Q: What does transition-state theory on r2SCAN+rVV10 give for the reaction MoO2Cl2 → MoO2Cl* + Cl* at a full inhibitor layer of aniline (bound by aniline → C6H6N* + ½ H2; 3.9 per nm²), less one molecule per cell, on bare TaN(100) (cubic, distorted) (lateral cell area 1.54 nm², under 10 Pa of gas) (remark: not checked against measurements; from a constrained structure, not a true saddle; its electronic state is in doubt; the ideal slab's distortion is peculiar to this cell; with estimated vibrations)?
A: The Arrhenius activation energy at 400 °C, relative to the adsorbed state is 0.90 eV, the log₁₀ of the Arrhenius prefactor for the surface reaction starting from the adsorbed state, in s⁻¹, at 400 °C is 13.2, the decadic logarithm of the rate coefficient in s⁻¹ for reaction out of the adsorbed state at 400 °C is 6.5, the log10 kr (reverse reaction, kr in s⁻¹) at 400 °C is 0.8 and the log10 of the probability of reaction per gas-surface collision at 400 °C is 0.0.

Q: What does transition-state theory on HSE06-D3(BJ)//r2SCAN+rVV10 give for the reaction [C8H17O3P]H* + Hf(NMe2)4 → [C8H17O3P]Hf(NMe2)3* + HNMe2 (Hf(NMe2)4 = tetrakis(dimethylamido)hafnium) at a full inhibitor layer of octylphosphonic acid (bound by OctPO3H2 + NH2* → PC8H18O3* + NH3; 4.3 per nm²) on amorphous Si3N4 with 4.3×10¹⁴ cm⁻² NH2 and 4.3×10¹⁴ cm⁻² NH (lateral cell area 1.16 nm², under 10 Pa of gas) (remark: not checked against measurements; from a constrained structure, not a true saddle; its edge-sharing tetrahedra may be unusually reactive; one patch of a glass that a learned potential made; the slab has a lower form; with estimated vibrations)?
A: The Arrhenius activation energy at 250 °C, relative to the adsorbed state is 4.32 eV, the decadic logarithm of the rate coefficient in s⁻¹ for reaction out of the adsorbed state at 250 °C is -33.0 and the log10 of the probability of reaction per gas-surface collision at 250 °C is -47.5.

Task: estimate the transition-state theory on rev-vdW-DF2//r2SCAN+rVV10 result for the reaction Ru(EtCp)2 → C14H17Ru* + H* (by C-H scission; Ru(EtCp)2 = bis(ethylcyclopentadienyl)ruthenium) at a full inhibitor layer of octylphosphonic acid (bound by OctPO3H2 → PC8H18O3* + ½ H2; 5.4 per nm²) on bare Cu(111) surface (lateral cell area 1.48 nm², under 10 Pa of gas) (remark: not checked against measurements; a surface atom is drawn up, over an unknown barrier; from a constrained structure, not a true saddle; the inhibitors move aside, over an unknown barrier; with estimated vibrations).
Answer: Arrhenius activation energy at 250 °C, relative to the adsorbed state 6.72 eV, decadic logarithm of the rate coefficient in s⁻¹ for reaction out of the adsorbed state at 250 °C -50.9 and log10 of the probability of reaction per gas-surface collision at 250 °C -66.2

Q: What does transition-state theory on optB88-vdW//r2SCAN+rVV10 give for the reaction HfCp(NMe2)3 → C11H22HfN3* + H* (by C-H scission; HfCp(NMe2)3 = (cyclopentadienyl)tris(dimethylamido)hafnium) at a full inhibitor layer of (dimethylamino)dimethyl(octyl)silane (bound by SiMe2(nOct)(NMe2) → SiC11H26N* + CH3*; 1.3 per nm²), less one molecule per cell, on bare W(110) surface (lateral cell area 1.48 nm², under 10 Pa of gas) (remark: not checked against measurements; the inhibitors move aside, over an unknown barrier; with estimated vibrations)?
A: The Arrhenius activation energy at 250 °C, relative to the adsorbed state is 0.75 eV, the decadic logarithm of the rate coefficient in s⁻¹ for reaction out of the adsorbed state at 250 °C is 5.9, the log10 kr (reverse reaction, kr in s⁻¹) at 250 °C is 1.7 and the log10 of the probability of reaction per gas-surface collision at 250 °C is -0.1.

Task: estimate the transition-state theory on optB88-vdW//r2SCAN+rVV10 result for the reaction O-H* + SiH3Cl → O-SiH3* + HCl on amorphous HfO2 with 6.7 OH per nm² (1.19 nm² cell, gas at 10 Pa) (remark: r2SCAN+rVV10 missed its lab check on sticking probabilities; a lower path may exist; one patch of a glass that a learned potential made; other bonds change too).
Answer: Arrhenius activation energy at 250 °C, relative to the adsorbed state 0.86 eV, decadic logarithm of the rate coefficient in s⁻¹ for reaction out of the adsorbed state at 250 °C 4.9, log10 kr (reverse reaction, kr in s⁻¹) at 250 °C 3.8 and log10 of the probability of reaction per gas-surface collision at 250 °C -7.6

Q: What does transition-state theory on r2SCAN+rVV10 give for the reaction [C4H7O2]* + MoO2Cl2 → Cl* + [C4H7O2]MoO2Cl* at a full inhibitor layer of butanoic acid (bound by nPrCOOH → C4H7O2* + ½ H2; 5.6 per nm²) on clean TiN(100) (lateral cell area 1.78 nm², under 10 Pa of gas) (remark: not checked against measurements; from a constrained structure, not a true saddle; the adsorbed precursor is ionized, so this holds only at about one per cell; the constraint may raise the top; with estimated vibrations)?
A: The Arrhenius activation energy at 400 °C, relative to the adsorbed state is 1.75 eV, the log₁₀ of the Arrhenius prefactor for the surface reaction starting from the adsorbed state, in s⁻¹, at 400 °C is 10.5, the decadic logarithm of the rate coefficient in s⁻¹ for reaction out of the adsorbed state at 400 °C is -2.5 and the log10 of the forward rate per site in s⁻¹ at 400 °C, ignoring the reverse reaction is -10.0.

Q: What does transition-state theory on r2SCAN+rVV10 give for the reaction O-H* + MoO2Cl2 → O-MoO2Cl* + HCl at a full inhibitor layer of (dimethylamino)trimethylsilane (bound by SiMe3(NMe2) + H* → SiC3H9* + C2H7N; 2.3 per nm²), less one molecule per cell, on hydroxylated rutile SnO2(110), with 4.7 terminal OH and 4.7 bridging OH per nm² (1.29 nm² cell, gas at 10 Pa) (remark: not checked against measurements; sensitive to the slab's thickness; with estimated vibrations)?
A: The Arrhenius activation energy at 400 °C, relative to the adsorbed state is 0.68 eV, the log₁₀ of the Arrhenius prefactor for the surface reaction starting from the adsorbed state, in s⁻¹, at 400 °C is 13.2, the decadic logarithm of the rate coefficient in s⁻¹ for reaction out of the adsorbed state at 400 °C is 8.1, the log10 kr (reverse reaction, kr in s⁻¹) at 400 °C is 10.2, the Arrhenius activation energy of the gaseous product's desorption step, 400 °C is 0.29 eV and the log10 of the prefactor of desorption of the gaseous product in s⁻¹ at 400 °C is 15.2.

Q: What does transition-state theory on rev-vdW-DF2//r2SCAN+rVV10 give for the reaction MoO2Cl2 → MoO2Cl* + Cl* at a full inhibitor layer of butanethiol (bound by BuSH → C4H9S* + ½ H2; 6.5 per nm²) on bare NiAl(110) (0.92 nm² cell, gas at 10 Pa) (remark: not checked against measurements; an inhibitor lifts off the surface, over an unknown barrier; from a constrained structure, not a true saddle; includes a rearrangement of the surface; the inhibitors move aside, over an unknown barrier; the top may be a constrained point on the way into the layer; with estimated vibrations)?
A: The Arrhenius activation energy at 400 °C, relative to the adsorbed state is 1.22 eV, the decadic logarithm of the rate coefficient in s⁻¹ for reaction out of the adsorbed state at 400 °C is 2.1 and the log10 of the forward rate per site in s⁻¹ at 400 °C, ignoring the reverse reaction is -7.2.

Task: estimate the transition-state theory on optB88-vdW//r2SCAN+rVV10 result for the reaction C3H8N* + H2 → NMe3 + H* at a full inhibitor layer of trimethylamine (bound by NMe3 → C3H8N* + ½ H2; 3.3 per nm²) on bare Mo(110) (1.54 nm² cell, gas at 10 Pa) (remark: r2SCAN+rVV10 missed its lab check on layers' densities and losses; the saddle may be that of another motion).
Answer: Arrhenius activation energy at 250 °C, relative to the adsorbed state 0.39 eV, decadic logarithm of the rate coefficient in s⁻¹ for reaction out of the adsorbed state at 250 °C 7.9, log10 kr (reverse reaction, kr in s⁻¹) at 250 °C 5.6 and log10 of the probability of reaction per gas-surface collision at 250 °C -4.6

Task: estimate the transition-state theory on r2SCAN+rVV10 result for the reaction Ru(EtCp)2 → Ru(EtCp)* + EtCp* (Ru(EtCp)2 = bis(ethylcyclopentadienyl)ruthenium) on bare Ir(111) surface (lateral cell area 1.02 nm², under 10 Pa of gas) (remark: this method missed its lab check on sticking probabilities; a higher saddle may lie on the way; crowded by its periodic images; the adsorbed molecule has a nearly broken bond).
Answer: Arrhenius activation energy at 250 °C, relative to the adsorbed state 0.57 eV, log₁₀ of the Arrhenius prefactor for the surface reaction starting from the adsorbed state, in s⁻¹, at 250 °C 13.9 and decadic logarithm of the rate coefficient in s⁻¹ for reaction out of the adsorbed state at 250 °C 8.4

Task: estimate the transition-state theory on HSE06-D3(BJ)//r2SCAN+rVV10 result for the reaction Co(CO)3(NO) → Co(CO)2(NO)* + CO at a full inhibitor layer of (dimethylamino)trimethylsilane (bound by SiMe3(NMe2) + H* → SiC3H9* + C2H7N; 2.8 per nm²), less one molecule per cell, on a-SiO2 (4.1 OH/nm²) (lateral cell area 1.45 nm², under 10 Pa of gas) (remark: not checked against measurements; from a constrained structure, not a true saddle; its electronic state is in doubt; one patch of a glass that a learned potential made; the slab has a lower form; with estimated vibrations).
Answer: Arrhenius activation energy at 250 °C, relative to the adsorbed state 1.31 eV, decadic logarithm of the rate coefficient in s⁻¹ for reaction out of the adsorbed state at 250 °C 0.9, log10 kr (reverse reaction, kr in s⁻¹) at 250 °C 10.5 and log10 of the probability of reaction per gas-surface collision at 250 °C -11.6

Q: What does transition-state theory on r2SCAN+rVV10 give for the reaction Ru(tmm)(CO)3 → Ru(tmm)(CO)2* + CO (Ru(tmm)(CO)3 = tricarbonyl(trimethylenemethane)ruthenium) on Si(110):H with one Si–H bond per top-layer atom (lateral cell area 1.25 nm², under 10 Pa of gas) (remark: this method missed its lab check on sticking probabilities)?
A: The Arrhenius activation energy at 250 °C, relative to the adsorbed state is 1.79 eV, the log₁₀ of the Arrhenius prefactor for the surface reaction starting from the adsorbed state, in s⁻¹, at 250 °C is 13.1, the decadic logarithm of the rate coefficient in s⁻¹ for reaction out of the adsorbed state at 250 °C is -4.2, the log10 kr (reverse reaction, kr in s⁻¹) at 250 °C is 3.5 and the log10 of the probability of reaction per gas-surface collision at 250 °C is -18.4.

Task: estimate the transition-state theory on HSE06-D3(BJ)//r2SCAN+rVV10 result for the reaction O-H* + MoO2Cl2 → O-MoO2Cl* + HCl at a full inhibitor layer of 3-hexyne (bound by hexyne + H* → C6H11*; 2.8 per nm²) on wurtzite CoO(0001) with 5.7 bridging OH per nm² (a model of cobalt's native oxide) (1.40 nm² cell, gas at 10 Pa) (remark: not checked against measurements; a higher saddle may lie on the way; an unconfirmed saddle; with estimated vibrations).
Answer: Arrhenius activation energy at 400 °C, relative to the adsorbed state 1.05 eV, decadic logarithm of the rate coefficient in s⁻¹ for reaction out of the adsorbed state at 400 °C 4.1 and log10 of the probability of reaction per gas-surface collision at 400 °C -10.4

Task: estimate the transition-state theory on rev-vdW-DF2//r2SCAN+rVV10 result for the reaction Ru(tmm)(CO)3 → C7H5O3Ru* + H* (by C-H scission; Ru(tmm)(CO)3 = tricarbonyl(trimethylenemethane)ruthenium) at a full inhibitor layer of 1,3-dimethylimidazol-2-ylidene (bound by IMe → C5H7N2* + ½ H2; 3.8 per nm²), less one molecule per cell, on bare Ru(0001) surface (lateral cell area 1.57 nm², under 10 Pa of gas) (remark: not checked against measurements; the top may be a constrained point on the way into the layer; with estimated vibrations).
Answer: Arrhenius activation energy at 250 °C, relative to the adsorbed state 0.65 eV, decadic logarithm of the rate coefficient in s⁻¹ for reaction out of the adsorbed state at 250 °C 6.2, log10 kr (reverse reaction, kr in s⁻¹) at 250 °C 5.5 and log10 of the probability of reaction per gas-surface collision at 250 °C -5.7

Q: What does transition-state theory on rev-vdW-DF2//r2SCAN+rVV10 give for the reaction O-H* + Hf(OtBu)4 → O-Hf(OtBu)3* + tBuOH (Hf(OtBu)4 = tetrakis(tert-butoxo)hafnium) on amorphous Si2N2O with 1.7 NH2, 3.4 OH and 3.4 NH per nm² (1.18 nm² cell, gas at 10 Pa) (remark: this method missed its lab check on sticking probabilities; a lower, reacted state exists; crowded by its periodic images; its edge-sharing tetrahedra may be unusually reactive; one patch of a glass that a learned potential made; the slab has a lower form)?
A: The Arrhenius activation energy at 250 °C, relative to the adsorbed state is 0.24 eV, the decadic logarithm of the rate coefficient in s⁻¹ for reaction out of the adsorbed state at 250 °C is 10.3, the log10 kr (reverse reaction, kr in s⁻¹) at 250 °C is 12.0 and the log10 of the probability of reaction per gas-surface collision at 250 °C is -3.2.

Task: estimate the transition-state theory on ωB97M-V//r2SCAN+rVV10 result for the reaction MoOCl3* + H2 → MoHOCl2* + HCl on hydroxylated monoclinic ZrO2(-111), with 4.5 bridging OH per nm², carrying the product of O-H* + MoOCl4 → O-MoOCl3* + HCl (1.33 nm² cell, gas at 10 Pa) (remark: not checked against measurements).
Answer: Arrhenius activation energy at 250 °C, relative to the adsorbed state 1.36 eV, decadic logarithm of the rate coefficient in s⁻¹ for reaction out of the adsorbed state at 250 °C -1.5, log10 kr (reverse reaction, kr in s⁻¹) at 250 °C 7.8 and log10 of the probability of reaction per gas-surface collision at 250 °C -14.5

Q: What does transition-state theory on optB88-vdW//r2SCAN+rVV10 give for the reaction HfCl4 → HfCl3* + Cl* at a full inhibitor layer of aniline (bound by aniline → C6H6N* + H*; 2.7 per nm²), less one molecule per cell, on clean a-Al2O3 surface (lateral cell area 1.11 nm², under 10 Pa of gas) (remark: not checked against measurements; one patch of a glass that a learned potential made; with estimated vibrations)?
A: The Arrhenius activation energy at 250 °C, relative to the adsorbed state is 1.02 eV, the decadic logarithm of the rate coefficient in s⁻¹ for reaction out of the adsorbed state at 250 °C is 3.3, the log10 kr (reverse reaction, kr in s⁻¹) at 250 °C is 5.0 and the log10 of the forward rate per site in s⁻¹ at 250 °C, ignoring the reverse reaction is 3.2.

Task: estimate the transition-state theory on optB88-vdW//r2SCAN+rVV10 result for the reaction C5H7O2* + H2 → Hacac + H* at a full inhibitor layer of acetylacetone (enol) (bound by Hacac → C5H7O2* + ½ H2; 2.4 per nm²) on bare Pt(111) surface (lateral cell area 1.67 nm², under 10 Pa of gas) (remark: r2SCAN+rVV10 missed its lab check on layers' densities and losses; the saddle may be that of another motion).
Answer: Arrhenius activation energy at 250 °C, relative to the adsorbed state 0.53 eV, decadic logarithm of the rate coefficient in s⁻¹ for reaction out of the adsorbed state at 250 °C 5.4, log10 kr (reverse reaction, kr in s⁻¹) at 250 °C 4.9 and log10 of the probability of reaction per gas-surface collision at 250 °C -6.6

Task: estimate the transition-state theory on optB88-vdW//r2SCAN+rVV10 result for the reaction HfCl4 → HfCl3* + Cl* at a full inhibitor layer of (dimethylamino)trimethylsilane (bound by SiMe3(NMe2) → SiC5H14N* + H*; 2.7 per nm²) on adsorbate-free (111) surface of CoSi2 whose outermost trilayer is Si-Co-Si (lateral cell area 1.10 nm², under 10 Pa of gas) (remark: not checked against measurements; a surface atom is drawn up, over an unknown barrier; from a constrained structure, not a true saddle; the top may be a constrained point on the way into the layer; with estimated vibrations).
Answer: Arrhenius activation energy at 250 °C, relative to the adsorbed state 1.74 eV, decadic logarithm of the rate coefficient in s⁻¹ for reaction out of the adsorbed state at 250 °C -4.7, log10 kr (reverse reaction, kr in s⁻¹) at 250 °C 3.5 and log10 of the forward rate per site in s⁻¹ at 250 °C, ignoring the reverse reaction -13.4

Q: What does transition-state theory on r2SCAN+rVV10 give for the reaction Si-H* + MoO2Cl2 → Si-(MoO2Cl2·H)* on Si0.5Ge0.5(100)-(2×1), with one H on each dimer atom (1.22 nm² cell, gas at 10 Pa) (remark: this method missed its lab check on sticking probabilities; one random arrangement of the alloy; with estimated vibrations)?
A: The Arrhenius activation energy at 250 °C, relative to the adsorbed state is 0.64 eV, the log₁₀ of the Arrhenius prefactor for the surface reaction starting from the adsorbed state, in s⁻¹, at 250 °C is 12.2, the decadic logarithm of the rate coefficient in s⁻¹ for reaction out of the adsorbed state at 250 °C is 6.0, the log10 kr (reverse reaction, kr in s⁻¹) at 250 °C is 4.7 and the log10 of the forward rate per site in s⁻¹ at 250 °C, ignoring the reverse reaction is -2.9.

Q: What does transition-state theory on optB88-vdW//r2SCAN+rVV10 give for the reaction O-H* + MoCl5 → O-MoCl4* + HCl at a full inhibitor layer of acetic acid (bound by AcOH + OH* → C2H3O2* + H2O; 4.1 per nm²), less one molecule per cell, on amorphous MoO3 with 4.1 OH per nm² (a model of molybdenum's native oxide) (1.46 nm² cell, gas at 10 Pa) (remark: not checked against measurements; from a constrained structure, not a true saddle; one patch of a glass that a learned potential made; the products lie above the transition state; the reference layer relaxed to a lower form; with estimated vibrations)?
A: The Arrhenius activation energy at 400 °C, relative to the adsorbed state is 0.45 eV and the decadic logarithm of the rate coefficient in s⁻¹ for reaction out of the adsorbed state at 400 °C is 9.9.

Task: estimate the transition-state theory on rev-vdW-DF2//r2SCAN+rVV10 result for the reaction MoCl4* + H2 → MoHCl3* + HCl on disordered RuO2 layer on Ru(0001), with 3.8 OH per nm² (a model of ruthenium's native oxide), carrying the product of MoCl5 → MoCl4* + Cl* (lateral cell area 1.57 nm², under 10 Pa of gas) (remark: not checked against measurements; a lower path may exist; a structure isn't fully relaxed; its electronic state is in doubt; one patch of a glass that a learned potential made; the precursor's own reaction is doubtful).
Answer: Arrhenius activation energy at 250 °C, relative to the adsorbed state 1.09 eV, decadic logarithm of the rate coefficient in s⁻¹ for reaction out of the adsorbed state at 250 °C 0.1, log10 kr (reverse reaction, kr in s⁻¹) at 250 °C 10.1 and log10 of the probability of reaction per gas-surface collision at 250 °C -14.0

Q: What does transition-state theory on optB88-vdW//r2SCAN+rVV10 give for the reaction MoO(OH)(acac)2* + H2 → MoHO(OH)(acac)* + Hacac on AlN(0001), with NH2 on three in four of the top Al atoms and NH3 on the rest, carrying the product of N-H* + MoO2(acac)2 → N-MoO(OH)(acac)2* (1.00 nm² cell, gas at 10 Pa) (remark: not checked against measurements; an unconfirmed saddle; the adsorbed and transition states count from slightly different forms of the surface; the polar slab has an unscreened field; the precursor's own reaction is doubtful; the saddle covers only part of the step; with estimated vibrations)?
A: The Arrhenius activation energy at 250 °C, relative to the adsorbed state is 1.05 eV and the decadic logarithm of the rate coefficient in s⁻¹ for reaction out of the adsorbed state at 250 °C is 2.2.

Task: estimate the transition-state theory on optB88-vdW//r2SCAN+rVV10 result for the reaction [C6H6N]* + MoO2Cl2 → Cl* + [C6H6N]MoO2Cl at a full inhibitor layer of aniline (bound by aniline + OH* → C6H6N* + H2O; 3.3 per nm²) on hydroxylated hexagonal La2O3(0001) slab with a surface OH concentration of 10.0 nm⁻² (lateral cell area 1.20 nm², under 10 Pa of gas) (remark: not checked against measurements; from a constrained structure, not a true saddle; the constraint may raise the top; the slab has a lower form; the surface has many forms, and lower ones may exist; with estimated vibrations).
Answer: Arrhenius activation energy at 400 °C, relative to the adsorbed state 0.57 eV, decadic logarithm of the rate coefficient in s⁻¹ for reaction out of the adsorbed state at 400 °C 7.0 and log10 of the probability of reaction per gas-surface collision at 400 °C -3.9